Computed values

RPBE//r²SCAN+rVV10 predicts that a neutral Sc atom on Al's site in clean (11-20) AlN (1.07 nm² cell) (remark: r2SCAN+rVV10 missed its lab check) has a ΔE_seg from layer 5 to the surface layer (negative = favourable) of -1.25 eV, a segregation energy from the fifth atomic layer to the second atomic layer (negative if favourable) of -0.13 eV, an E(layer 3) − E(layer 5), negative if segregation is favourable of -0.08 eV and a segregation energy from the fifth atomic layer to the fourth atomic layer (negative if favourable) of 0.02 eV.